Simulation summary

Si3Ge (P-4m2) with a substitutional Sn concentration of 3.8×10²⁰/cm³ (1.04% of Si lattice sites), long-range-ordered alloy, q = 0 dopant with periodic images, nearest neighbors 2 Si and 2 Ge, r2SCAN lattice of the undoped host, site point group mm2, no SOC by r2SCAN meta-GGA (remark: not checked against measurements; another form is close in energy, and other methods may prefer it) → separation above the conduction band edge of the valley at 0.33 of the way from Γ to Z, undoped host 0.189 eV, doping-induced change in the energy of the conduction valley at 0.33 of the way along Γ→Z relative to the CBM 0.001 eV
heavily lead-doped Si3Ge (P-4m2) with 4.17% silicon-site substitution (1.5×10²¹ cm⁻³), long-range-ordered alloy, q = 0 dopant with periodic images, nearest neighbors 2 Si and 2 Ge, r2SCAN lattice of the undoped host, site point group mm2, no SOC by LAK on r²SCAN geometries (remark: not checked against measurements; another form is close in energy, and other methods may prefer it) → separation above the conduction band edge of the valley at 0.33 of the way from Γ to Z, undoped host 0.156 eV, doping-induced change in the energy of the conduction valley at 0.33 of the way along Γ→Z relative to the CBM -0.020 eV